Relaxed structures from a DFT study of B on Be's site next to interstitial H in BeO (P63mc)

They can include metastable forms and reference structures, such as a clean host or a free molecule. Learned potentials proposed many of the starting structures, and made any amorphous part.

A periodic cell (BBe111HO112, charge +2), relaxed in DD-r2SCAN (33.8% exact exchange):
225
Lattice="-1.3347 -11.5586 4.3327 -9.3427 -6.9352 -4.3327 9.3427 2.3117 -8.6653" pbc="T T T"
O -1.364 -5.377 -11.455
O 2.666 -3.081 -11.359
O -0.004 -7.709 -11.344
O 1.335 -5.388 -11.342
Be 0.032 -6.184 -10.809
Be 1.343 -3.838 -10.805
O -1.346 -13.131 -9.19
O -0.004 -10.795 -9.192
O -1.336 -8.481 -9.188
O 1.333 -8.477 -9.189
O -2.666 -6.161 -9.209
O -0.01 -6.16 -9.21
O 2.669 -6.164 -9.19
O 1.335 -3.849 -9.185
O 4.009 -3.847 -9.195
O 5.361 -1.516 -9.194
Be -0.001 -12.332 -8.662
Be -1.336 -10.026 -8.657
Be 1.329 -10.022 -8.659
Be -2.666 -7.711 -8.659
Be -0.002 -7.713 -8.658
Be 2.667 -7.706 -8.659
Be -1.339 -5.396 -8.66
Be 1.338 -5.394 -8.663
Be 4.006 -5.389 -8.662
Be 0.002 -3.08 -8.662
Be 2.678 -3.079 -8.666
Be 5.342 -3.081 -8.665
Be 4.011 -0.766 -8.664
Be -1.303 -14.638 -8.637
Be 6.688 -0.8 -8.639
O -1.336 -14.644 -7.022
O -2.669 -12.331 -7.023
O -0.001 -12.332 -7.026
O 2.673 -12.328 -7.026
O -4.005 -10.018 -7.028
O -1.334 -10.02 -7.024
O 1.34 -10.02 -7.024
O 4.024 -10.023 -7.016
O -5.344 -7.708 -7.029
O -2.672 -7.706 -7.031
O 0 -7.706 -7.03
O 2.675 -7.711 -7.025
O 5.353 -7.721 -7.016
O -4.006 -5.396 -7.031
O -1.337 -5.398 -7.037
O 1.334 -5.401 -7.035
O 4.009 -5.401 -7.026
O 6.674 -5.399 -7.026
O -0.002 -3.079 -7.013
O 2.676 -3.086 -7.033
O 5.342 -3.082 -7.03
O 8.006 -3.081 -7.028
O 4.01 -0.768 -7.032
O 6.678 -0.767 -7.026
Be -2.677 -15.358 -6.48
Be -4.008 -13.083 -6.491
Be -1.333 -13.086 -6.49
Be 1.336 -13.095 -6.496
Be -5.337 -10.786 -6.501
Be -2.67 -10.786 -6.496
Be 0.001 -10.788 -6.497
Be 2.67 -10.791 -6.5
Be -4.004 -8.479 -6.5
Be -1.336 -8.478 -6.499
Be 1.333 -8.478 -6.499
Be 4 -8.475 -6.498
Be -5.338 -6.165 -6.5
Be -2.674 -6.17 -6.499
Be -0.001 -6.17 -6.5
Be 2.672 -6.169 -6.501
Be 5.343 -6.166 -6.499
Be -1.35 -3.865 -6.517
Be 1.349 -3.866 -6.519
Be 4.011 -3.859 -6.501
Be 6.673 -3.858 -6.496
Be 5.334 -1.551 -6.494
Be 8.001 -1.558 -6.473
Be 2.685 -1.549 -6.518
Be 6.625 0.75 -6.482
O -5.342 -15.408 -4.861
O -2.67 -15.415 -4.872
O -6.678 -13.091 -4.863
O -4.006 -13.096 -4.857
O -1.334 -13.1 -4.853
O 1.342 -13.094 -4.858
O -5.352 -10.78 -4.865
O -2.673 -10.79 -4.857
O 0.005 -10.791 -4.858
O 2.695 -10.783 -4.861
O -6.708 -8.468 -4.864
O -4.013 -8.477 -4.864
O -1.338 -8.477 -4.864
O 1.334 -8.477 -4.862
O 4.002 -8.476 -4.855
O -5.343 -6.165 -4.862
O -2.676 -6.17 -4.864
O -0.001 -6.166 -4.863
O 2.674 -6.17 -4.863
O 5.349 -6.189 -4.858
O -1.351 -3.871 -4.88
O 1.35 -3.872 -4.884
O 4.012 -3.86 -4.864
O 6.675 -3.864 -4.86
O 2.694 -1.546 -4.882
O 5.347 -1.543 -4.863
O 5.454 -10.711 -4.807
O 6.664 -8.614 -4.806
Be 0 -3.211 -4.408
Be -5.341 -16.947 -4.329
Be -6.677 -14.633 -4.33
Be -4.013 -14.637 -4.334
Be -5.345 -12.322 -4.334
Be -2.671 -12.325 -4.333
Be 0.004 -12.327 -4.334
Be -6.678 -10.015 -4.327
Be -4.01 -10.016 -4.336
Be -1.336 -10.014 -4.339
Be 1.335 -10.014 -4.336
Be 3.971 -9.985 -4.309
Be -5.332 -7.703 -4.333
Be -2.673 -7.711 -4.334
Be -0.005 -7.71 -4.334
Be 2.655 -7.701 -4.329
Be 5.294 -7.693 -4.307
Be -7.929 -7.644 -4.266
Be -4.005 -5.396 -4.333
Be -1.345 -5.419 -4.336
Be 1.342 -5.415 -4.335
Be 4.005 -5.397 -4.332
Be 6.674 -5.398 -4.325
Be 2.685 -3.093 -4.343
Be 5.345 -3.088 -4.33
Be 4.027 -0.77 -4.333
B 6.594 -9.971 -4.247
Be 0.026 -1.556 -3.071
O 0 -3.092 -2.751
O 1.343 -0.766 -2.751
O -8.014 -16.954 -2.697
O -6.677 -14.64 -2.695
O -4.008 -14.644 -2.703
O -8.012 -12.327 -2.696
O -5.344 -12.326 -2.699
O -2.664 -12.333 -2.676
O -0.003 -12.333 -2.679
O -6.679 -10.015 -2.693
O -4.01 -10.015 -2.699
O -1.336 -10.013 -2.702
O 1.337 -10.015 -2.702
O 4 -10.014 -2.694
O -5.343 -7.704 -2.698
O -2.673 -7.704 -2.696
O -0.002 -7.703 -2.697
O 2.667 -7.702 -2.695
O 5.334 -7.701 -2.691
O -4.003 -5.388 -2.694
O -1.337 -5.389 -2.698
O 1.333 -5.388 -2.697
O 4.003 -5.392 -2.697
O -2.661 -3.068 -2.689
O 2.664 -3.079 -2.704
Be -8.01 -15.409 -2.166
Be -5.346 -15.414 -2.169
Be -9.345 -13.104 -2.162
Be -6.677 -13.101 -2.167
Be -4.021 -13.105 -2.188
Be -1.332 -13.101 -2.199
Be -5.339 -10.787 -2.168
Be -2.672 -10.77 -2.189
Be 0 -10.77 -2.188
Be 2.657 -10.789 -2.163
Be -4.004 -8.473 -2.169
Be -1.337 -8.469 -2.171
Be 1.331 -8.47 -2.167
Be 3.989 -8.467 -2.152
Be -5.336 -6.162 -2.165
Be -2.673 -6.166 -2.168
Be -0.001 -6.166 -2.169
Be 2.668 -6.16 -2.166
Be -4.007 -3.852 -2.168
Be -1.338 -3.859 -2.179
Be 1.341 -3.851 -2.176
Be 2.671 -1.548 -2.176
Be -7.996 -10.8 -2.147
Be -6.657 -8.482 -2.149
H -0.178 -1.437 -1.29
O -9.346 -17.732 -0.529
O -8.012 -15.413 -0.528
O -5.342 -15.412 -0.529
O -6.678 -13.099 -0.526
O -4.022 -13.104 -0.545
O -5.339 -10.788 -0.525
O -2.676 -10.771 -0.544
O 0.008 -10.766 -0.547
O 2.671 -10.787 -0.53
O -4.007 -8.473 -0.528
O -1.336 -8.474 -0.528
O 1.336 -8.468 -0.53
O -2.669 -6.162 -0.53
O -0.002 -6.161 -0.529
O -1.328 -3.846 -0.531
O 1.31 -3.828 -0.532
O -1.33 -13.103 -0.426
O -0.127 -1.468 -0.34
Be -2.759 -12.277 -0.089
Be 0.111 -12.266 -0.075
Be -7.993 -16.939 0.003
Be -4.017 -14.65 -0.011
Be -6.677 -14.64 0
Be -5.359 -12.327 -0.004
Be -4.016 -10.001 -0.005
Be -1.334 -10.002 -0.011
Be 1.348 -9.996 -0.002
Be -2.672 -7.704 0
Be -0.001 -7.704 0.001
Be -1.339 -5.415 0.002
Be 1.333 -5.401 0.001
Be -0.014 -3.182 0.066
O -2.656 -12.337 1.587
O -1.343 -10.033 1.644
O -0.006 -7.71 1.64
Be -3.989 -13.098 2.125
Be -2.664 -10.802 2.126
Be 0.003 -10.782 2.155
Be -1.338 -8.475 2.167

A periodic cell (BBe111HO112), relaxed in DD-r2SCAN (33.8% exact exchange):
225
Lattice="-1.3347 -11.5586 4.3327 -9.3427 -6.9352 -4.3327 9.3427 2.3117 -8.6653" pbc="T T T"
O -0.003 -7.705 -11.357
O -1.334 -5.395 -11.36
O 1.333 -5.394 -11.359
O 2.668 -3.082 -11.361
Be -0.001 -6.164 -10.83
Be 1.336 -3.854 -10.83
O -1.328 -13.1 -9.199
O 0.002 -10.79 -9.199
O -1.34 -8.48 -9.203
O 1.333 -8.478 -9.195
O -2.668 -6.166 -9.195
O -0.001 -6.167 -9.195
O 2.67 -6.165 -9.192
O 1.336 -3.857 -9.192
O 4.005 -3.849 -9.2
O 5.334 -1.534 -9.196
Be -1.335 -14.64 -8.666
Be 0.002 -12.33 -8.665
Be -1.336 -10.02 -8.666
Be 1.332 -10.02 -8.667
Be -2.672 -7.707 -8.664
Be -0.011 -7.713 -8.673
Be 2.667 -7.708 -8.666
Be -4.001 -5.401 -8.656
Be -1.336 -5.399 -8.665
Be 1.333 -5.398 -8.665
Be 4.012 -5.391 -8.677
Be 0.002 -3.088 -8.661
Be 2.669 -3.084 -8.665
Be 5.337 -3.078 -8.67
Be 6.669 -0.766 -8.666
O 4.021 -5.385 -7.05
O -1.331 -14.644 -7.029
O -2.667 -12.336 -7.031
O 0 -12.334 -7.03
O 2.667 -12.326 -7.025
O -4.004 -10.017 -7.03
O -1.34 -10.035 -7.044
O 1.327 -10.016 -7.027
O 3.999 -10.015 -7.024
O -5.346 -7.701 -7.032
O -2.686 -7.703 -7.042
O -0.018 -7.717 -7.047
O 2.657 -7.708 -7.025
O 5.334 -7.704 -7.029
O -4.008 -5.396 -7.024
O -1.336 -5.403 -7.025
O 1.328 -5.405 -7.024
O 6.682 -5.394 -7.041
O 0.002 -3.091 -7.022
O 2.668 -3.087 -7.027
O 5.342 -3.078 -7.035
O 8.01 -3.083 -7.032
O 4 -0.77 -7.03
O 6.673 -0.771 -7.032
Be -2.66 -15.414 -6.496
Be -3.995 -13.103 -6.495
Be -1.334 -13.103 -6.498
Be 1.332 -13.1 -6.498
Be -5.335 -10.781 -6.495
Be -2.671 -10.793 -6.496
Be -0.013 -10.791 -6.5
Be 2.662 -10.783 -6.497
Be -4.01 -8.476 -6.496
Be -1.362 -8.494 -6.463
Be 1.297 -8.475 -6.531
Be 3.996 -8.472 -6.497
Be -5.342 -6.166 -6.497
Be -2.677 -6.177 -6.498
Be -0.016 -6.2 -6.53
Be 2.692 -6.153 -6.524
Be 5.347 -6.161 -6.508
Be -1.332 -3.864 -6.493
Be 1.335 -3.863 -6.495
Be 6.675 -3.853 -6.504
Be 4.011 -3.848 -6.504
Be 2.666 -1.544 -6.499
Be 5.338 -1.54 -6.501
Be 8.005 -1.542 -6.499
Be 6.677 0.765 -6.498
O -2.665 -15.417 -4.857
O -4.008 -13.112 -4.857
O -1.337 -13.111 -4.86
O 1.332 -13.101 -4.861
O -5.349 -10.793 -4.859
O -2.694 -10.822 -4.864
O -0.014 -10.803 -4.865
O 2.65 -10.77 -4.858
O 5.33 -10.783 -4.861
O -6.686 -8.473 -4.86
O -4.044 -8.481 -4.865
O -1.456 -8.548 -4.905
O 1.255 -8.471 -4.872
O 3.994 -8.466 -4.855
O 6.672 -8.475 -4.864
O -5.348 -6.163 -4.861
O -2.687 -6.17 -4.863
O -0.034 -6.237 -4.871
O 5.362 -6.161 -4.867
O 2.759 -6.113 -4.916
O -1.328 -3.878 -4.855
O 1.338 -3.866 -4.853
O 6.675 -3.853 -4.87
O 4.018 -3.835 -4.865
O 2.666 -1.541 -4.863
O 5.337 -1.537 -4.868
O -5.326 -15.421 -4.841
O -6.669 -13.098 -4.841
Be -1.361 -10 -4.358
Be -2.666 -7.738 -4.359
Be -6.662 -14.643 -4.32
Be -3.997 -14.647 -4.32
Be -5.332 -12.328 -4.321
Be -2.674 -12.339 -4.331
Be -0.01 -12.334 -4.333
Be 2.662 -12.324 -4.334
Be -6.673 -10.011 -4.324
Be -4.009 -10.021 -4.34
Be 1.291 -10.033 -4.328
Be 3.995 -10.01 -4.327
Be 6.668 -10.014 -4.332
Be -8.014 -7.703 -4.331
Be -5.349 -7.707 -4.332
Be 2.698 -7.653 -4.307
Be 5.346 -7.701 -4.331
Be -4.012 -5.4 -4.333
Be -1.368 -5.424 -4.326
Be 1.396 -5.395 -4.307
Be 4.048 -5.369 -4.343
Be 6.686 -5.392 -4.333
Be -2.668 -3.09 -4.331
Be 0.002 -3.092 -4.325
Be 2.676 -3.078 -4.33
Be 5.347 -3.073 -4.333
Be 1.331 -0.773 -4.332
Be 4.003 -0.771 -4.333
B 0.534 -7.398 -4.129
H 1.448 -6.871 -3.719
O 0.005 -7.703 -2.759
O -8.011 -16.951 -2.696
O -6.672 -14.642 -2.69
O -3.999 -14.647 -2.684
O -8.007 -12.329 -2.692
O -5.336 -12.331 -2.687
O -2.67 -12.338 -2.691
O -0.002 -12.333 -2.695
O -6.673 -10.016 -2.689
O -4.006 -10.021 -2.697
O -1.34 -10.027 -2.702
O 1.332 -10.012 -2.694
O 4.009 -10.024 -2.691
O -5.344 -7.704 -2.693
O -2.678 -7.705 -2.703
O 5.354 -7.709 -2.692
O -4.005 -5.392 -2.696
O -1.33 -5.397 -2.694
O 4.014 -5.39 -2.695
O -2.67 -3.082 -2.694
O -0.003 -3.072 -2.689
O 2.674 -3.068 -2.692
O 1.33 -0.766 -2.696
O 2.731 -7.726 -2.636
O 1.349 -5.331 -2.636
Be -8.008 -15.412 -2.164
Be -5.337 -15.416 -2.16
Be -9.342 -13.1 -2.166
Be -6.671 -13.1 -2.161
Be -4.002 -13.105 -2.159
Be -1.336 -13.106 -2.164
Be -8.009 -10.786 -2.164
Be -5.337 -10.788 -2.163
Be -2.672 -10.793 -2.173
Be -0.011 -10.792 -2.169
Be 2.673 -10.793 -2.165
Be -6.675 -8.475 -2.164
Be -4.007 -8.478 -2.176
Be -1.358 -8.49 -2.223
Be -5.341 -6.164 -2.169
Be -2.676 -6.171 -2.171
Be -4.007 -3.851 -2.167
Be -1.337 -3.845 -2.164
Be -0.006 -1.533 -2.164
Be 2.669 -1.531 -2.164
Be 1.382 -8.501 -2.129
Be 4.041 -8.491 -2.139
Be 0.003 -6.111 -2.13
Be 2.697 -6.15 -2.127
Be 1.341 -3.813 -2.139
O -1.323 -8.47 -0.562
O -9.347 -17.721 -0.531
O -8.007 -15.411 -0.529
O -5.339 -15.413 -0.525
O -6.673 -13.1 -0.525
O -4.003 -13.106 -0.523
O -1.336 -13.108 -0.526
O -5.339 -10.789 -0.526
O -2.67 -10.79 -0.531
O -0.001 -10.789 -0.532
O 2.667 -10.787 -0.53
O -3.999 -8.478 -0.538
O 1.336 -8.476 -0.525
O -2.669 -6.162 -0.535
O 0.001 -6.164 -0.526
O -1.337 -3.851 -0.529
O 1.332 -3.839 -0.509
O -0.008 -1.537 -0.527
Be -8.012 -16.952 0
Be -6.674 -14.641 0.003
Be -5.339 -12.33 0.004
Be -2.669 -12.331 0.001
Be -4.004 -10.017 -0.003
Be -1.335 -10.014 -0.013
Be 1.333 -10.025 0.005
Be -2.663 -7.706 -0.016
Be -0.003 -7.708 0.002
Be -1.341 -5.39 0.003
Be 1.34 -5.384 0.011
Be -0.005 -3.075 0.008
O -2.674 -12.325 1.638
O -1.337 -10.013 1.628
O 0.001 -7.706 1.632
Be -4.008 -13.096 2.167
Be -2.672 -10.784 2.163
Be -0.005 -10.785 2.165
Be -1.333 -8.476 2.163

A periodic cell (BBe111HO112, charge -2), relaxed in DD-r2SCAN (33.8% exact exchange):
225
Lattice="-1.3347 -11.5586 4.3327 -9.3427 -6.9352 -4.3327 9.3427 2.3117 -8.6653" pbc="T T T"
O -0.014 -7.718 -11.361
O -1.33 -5.402 -11.355
O 1.299 -5.398 -11.354
O 2.657 -3.068 -11.354
Be -0.014 -6.176 -10.828
Be 1.336 -3.849 -10.827
O -1.337 -13.104 -9.182
O -0.009 -10.792 -9.195
O -1.337 -8.484 -9.199
O 1.323 -8.484 -9.2
O -2.664 -6.171 -9.197
O -0.004 -6.169 -9.196
O 2.649 -6.171 -9.194
O 4 -3.856 -9.197
O 1.337 -3.847 -9.195
O 5.342 -1.547 -9.19
Be -1.334 -14.646 -8.653
Be -0.004 -12.329 -8.656
Be -1.337 -10.017 -8.655
Be 1.326 -10.025 -8.668
Be -2.666 -7.708 -8.662
Be -0.007 -7.71 -8.663
Be 2.659 -7.708 -8.669
Be -1.337 -5.389 -8.672
Be 1.331 -5.389 -8.667
Be 3.992 -5.399 -8.67
Be 2.672 -3.072 -8.663
Be 5.346 -3.099 -8.679
Be 4.008 -0.768 -8.658
Be 6.676 -0.787 -8.669
Be 8.004 1.531 -8.655
O -1.34 -5.38 -7.054
O -1.317 -14.634 -7.02
O -2.653 -12.315 -7.023
O -0.002 -12.317 -7.02
O 2.658 -12.312 -7.03
O -3.992 -10.007 -7.039
O -1.334 -10.003 -7.018
O 1.33 -10.023 -7.045
O 4.003 -10.02 -7.034
O -5.337 -7.693 -7.034
O -2.664 -7.699 -7.029
O 0 -7.699 -7.038
O 2.677 -7.701 -7.048
O 5.336 -7.71 -7.021
O -4.009 -5.391 -7.034
O 1.341 -5.38 -7.048
O 4.003 -5.394 -7.032
O 6.664 -5.406 -7.02
O -0.001 -3.077 -7.027
O 2.676 -3.078 -7.032
O 5.344 -3.091 -7.034
O 8.005 -3.1 -7.041
O 4.021 -0.778 -7.027
O 6.68 -0.784 -7.031
Be -2.642 -15.41 -6.494
Be -3.994 -13.095 -6.503
Be -1.33 -13.089 -6.485
Be 1.33 -13.087 -6.489
Be -5.329 -10.774 -6.501
Be -2.667 -10.775 -6.488
Be -0.006 -10.773 -6.475
Be 2.666 -10.782 -6.5
Be -4.006 -8.473 -6.506
Be -1.329 -8.459 -6.459
Be 1.35 -8.479 -6.517
Be 4 -8.477 -6.491
Be -5.331 -6.164 -6.487
Be -2.668 -6.152 -6.508
Be 2.666 -6.163 -6.495
Be 5.332 -6.169 -6.492
Be 0.001 -6.141 -6.525
Be 4.003 -3.852 -6.503
Be 6.673 -3.867 -6.506
Be -1.333 -3.846 -6.501
Be 1.339 -3.841 -6.5
Be 8.002 -1.56 -6.505
Be 2.654 -1.515 -6.503
Be 5.339 -1.548 -6.504
Be 6.678 0.763 -6.501
O -5.309 -15.418 -4.854
O -2.654 -15.409 -4.86
O -6.67 -13.1 -4.866
O -4.003 -13.097 -4.861
O -1.337 -13.089 -4.853
O 1.334 -13.09 -4.857
O -5.351 -10.789 -4.862
O -2.681 -10.778 -4.856
O 2.688 -10.801 -4.878
O 5.346 -10.804 -4.861
O -6.687 -8.479 -4.858
O -4.04 -8.494 -4.904
O 1.387 -8.506 -4.94
O 4.031 -8.489 -4.878
O -5.339 -6.166 -4.851
O 5.342 -6.167 -4.857
O -2.673 -6.128 -4.902
O 0.002 -6.098 -4.94
O 2.673 -6.148 -4.876
O 6.677 -3.855 -4.863
O -1.339 -3.839 -4.867
O 1.343 -3.829 -4.872
O 4.011 -3.848 -4.869
O 2.679 -1.543 -4.86
O 5.345 -1.543 -4.864
O -0.014 -10.766 -4.844
O 6.676 -8.489 -4.843
O -1.326 -8.443 -4.822
Be -6.663 -14.649 -4.364
Be 0.103 -7.643 -4.366
Be -1.329 -5.399 -4.353
Be -5.338 -16.949 -4.338
Be -3.998 -14.64 -4.335
Be -1.33 -14.628 -4.324
Be -5.348 -12.333 -4.343
Be -2.675 -12.32 -4.323
Be -0.003 -12.3 -4.287
Be -6.684 -10.022 -4.33
Be -4.02 -10.009 -4.33
Be -1.36 -9.973 -4.287
Be 1.357 -10.004 -4.34
Be 4.009 -10.015 -4.332
Be -8.016 -7.716 -4.322
Be -5.347 -7.711 -4.319
Be -2.718 -7.676 -4.316
Be 2.674 -7.7 -4.271
Be 5.338 -7.712 -4.316
Be -6.671 -5.394 -4.321
Be -4.001 -5.39 -4.321
Be 1.343 -5.384 -4.32
Be 4.003 -5.394 -4.324
Be 6.672 -5.395 -4.324
Be -2.676 -3.09 -4.333
Be 0.002 -3.083 -4.335
Be 2.678 -3.075 -4.335
Be 5.341 -3.083 -4.335
Be 1.341 -0.797 -4.32
Be 4.005 -0.765 -4.338
O 0.557 -7.4 -2.959
O -3.055 -7.537 -2.837
O -8.007 -16.964 -2.659
O -6.671 -14.643 -2.69
O -4.008 -14.645 -2.696
O -8.022 -12.344 -2.703
O -5.355 -12.336 -2.697
O -2.701 -12.348 -2.687
O -0.003 -12.338 -2.684
O 1.415 -10.055 -2.746
O -6.707 -10.029 -2.693
O -4.065 -10.024 -2.693
O 4.042 -10.027 -2.699
O -5.46 -7.706 -2.692
O 5.419 -7.701 -2.69
O 2.921 -7.624 -2.735
O -1.327 -5.406 -2.721
O -4.048 -5.322 -2.693
O 1.409 -5.258 -2.695
O 4.049 -5.348 -2.699
O -2.671 -3.082 -2.696
O -0.004 -3.072 -2.694
O 2.694 -3.043 -2.696
O 1.332 -0.787 -2.671
O -1.48 -10.095 -2.649
H -1.309 -7.929 -2.35
Be -8.006 -15.415 -2.164
Be -5.343 -15.412 -2.17
Be -9.352 -13.115 -2.172
Be -6.683 -13.11 -2.176
Be -4.02 -13.113 -2.167
Be -1.322 -13.074 -2.163
Be -8.026 -10.806 -2.172
Be -5.37 -10.793 -2.169
Be 2.69 -10.773 -2.177
Be -6.723 -8.484 -2.161
Be 4.049 -8.46 -2.173
Be -4.077 -8.45 -2.195
Be -5.349 -6.161 -2.177
Be -2.707 -6.187 -2.207
Be 0.094 -6.153 -2.234
Be 2.696 -6.18 -2.201
Be -1.332 -3.879 -2.181
Be -4.017 -3.834 -2.163
Be 1.359 -3.805 -2.162
Be -0.007 -1.549 -2.157
Be 2.679 -1.531 -2.159
Be -2.756 -10.817 -2.135
Be 0.009 -10.524 -2.064
Be 0.878 -8.632 -2.077
B -0.938 -8.871 -1.85
O 0 -6.21 -0.551
O -9.339 -17.733 -0.505
O -8.013 -15.411 -0.521
O -5.348 -15.405 -0.534
O -6.685 -13.102 -0.535
O -4.022 -13.112 -0.527
O -1.343 -13.104 -0.518
O -5.358 -10.798 -0.53
O -2.705 -10.831 -0.492
O 2.677 -10.79 -0.526
O -4.036 -8.493 -0.533
O 1.366 -8.49 -0.458
O -2.67 -6.2 -0.542
O -1.335 -3.877 -0.538
O 1.327 -3.85 -0.52
O -0.008 -1.552 -0.52
O 0.006 -10.837 -0.436
O -1.386 -8.624 -0.38
Be -6.678 -14.64 0.001
Be -2.686 -12.356 0.012
Be -5.35 -12.335 -0.001
Be -4.022 -10.026 0.007
Be 1.342 -10.023 0.035
Be 0.007 -7.758 0.006
Be -2.694 -7.748 -0.02
Be -1.331 -5.436 -0.034
Be 1.329 -5.419 -0.026
Be -0.008 -3.099 -0.002
Be -1.351 -10.122 0.106
O -2.679 -12.341 1.651
O -1.344 -10.061 1.711
O -0.01 -7.72 1.657
Be -4.009 -13.11 2.171
Be -2.687 -10.807 2.198
Be 0.007 -10.81 2.197
Be -1.344 -8.492 2.177
